Simulation summary

tetragonal Pt4Pd6LiNi (I4/mmm, #139) by r²SCAN → net moment 0.4 μB/atom
orthorhombic FeO (Cmcm, #63) by PBEsol+SOC → net moment 0.0 μB/atom
tetragonal Sr2CuAuO4 (P4/mmm, #123) by LAK → net moment 0.0 μB/atom
hexagonal TiO3 (P6322, #182), at the lattice parameters of IrO3 by HSE06 → net moment 0.5 μB/atom
orthorhombic CoAg5 (Cmmm, #65) by r²SCAN (remark: not the ground state) → net moment 0.3 μB/atom
Co2RuSi2 (I4/mmm), +2% biaxial strain in the (001) plane, other dimensions held by r2SCAN+rVV10 → net moment 0.4 μB/atom
tetragonal MoGaO4 (I41md, #109) by HSE06 → net moment 0.2 μB/atom
orthorhombic CdMn2NAs (Cmcm, #63) by HSE06 → net moment 0.0 μB/atom
rhombohedral Mo2TiS3Se3 (R3, #146), at the lattice parameters of Zr2TiS3Se3 by PBEsol+SOC → net moment 0.2 μB/atom
Mg3FeO4 (Pm-3m) by PBEsol (remark: not the ground state) → net moment 0.0 μB/atom
trigonal Sr2CoZnO2Se2 (P3m1, #156), under uniaxial strain of -1.5% in the [11-20] direction, other dimensions fixed by HSE06 (remark: not the ground state) → net moment 0.4 μB/atom
orthorhombic Cr2NiAu3Pd2 (Fmmm, #69) by BEEF-vdW → net moment 1.0 μB/atom
rhombohedral WNi4 (R-3m, #166) by r²SCAN → net moment 0.5 μB/atom
NbMo2In9 (Fmmm) by LDA (VWN) → net moment 0.1 μB/atom
ThCr2Si2-type GdIr2Si2 by LDA → net moment 0.0 μB/atom
CoPd7 (Fm-3m) by PBEsol (remark: doubtful) → net moment 0.5 μB/atom
tetragonal VNi2Zn (P4/mmm, #123), at the lattice parameters of VRu2Zn by PBEsol → net moment 0.3 μB/atom
orthorhombic MnLi5 (Cmmm, #65), at the lattice parameters of MnPt5 by MS-B86bl → net moment 0.7 μB/atom
monoclinic HfVS2Se2 (C2/m, #12) by PBEsol → net moment 0.2 μB/atom
L12 MnNi3, -1% uniaxial strain parallel to [110] by PBEsol → net moment 1.1 μB/atom; vs lab value: unstrained MnNi3 (Cu3Au type, Pm-3m): saturation moment per atom 1.1 μB (0 K, ordered state)
cubic Mn2RuSn (F-43m, #216) by WC → net moment 1.8 μB/atom
Ba4CoCuO6 (C2/m) by LDA → net moment 0.2 μB/atom
orthorhombic ZrV2O4 (Imma, #74), at the lattice parameters of TiV2O4 by HSE06 → net moment 0.0 μB/atom
AgMn2GaTe4 (I-42m) by optB88-vdW (remark: not the ground state) → net moment 1.2 μB/atom